First-principles data

magnesium zinc sulfide MgZnS2 (space group P3m1, #156), (3,3) superlattice / PBEsol / bulk modulus: 67 GPa
strontium calcium iridium oxide SrCaIr2O6 (space group Amm2, #38), (1,1) superlattice / SevenNet-l3i5 (machine-learned potential) / bulk modulus: 148 GPa
BaPdRuSiGe (space group C222, #21), (1,1) superlattice / LDA / formation energy: -0.65 eV/atom
WPtAl (space group P4/nmm) / MACE-MPA-0 (machine-learned potential) / formation energy: -0.32 eV/atom
Ir-Pt-Al compound IrPtAl2 (space group Fm-3m, #225), (1,1) superlattice / LDA+SOC / density of states within about 0.4 eV of the Fermi level: 0.530 states/eV per atom
delafossite AgInO2 / mBEEF (remark: doubtful) / hole mass (harmonic mean over directions): 1.371 m_e
Hf6Ge2N (space group P-31m, #162) / PBEsol / density of states within about 0.4 eV of the Fermi level: 0.725 states/eV per atom / highest zone-centre vibration of the computed cell: 408.1 cm⁻¹
Mo-Rh-Cu compound Mo2RhCu5 (space group Amm2, #38) / LDA (remark: doubtful: it includes the strain energy of another functional's geometry) / formation energy: 0.25 eV/atom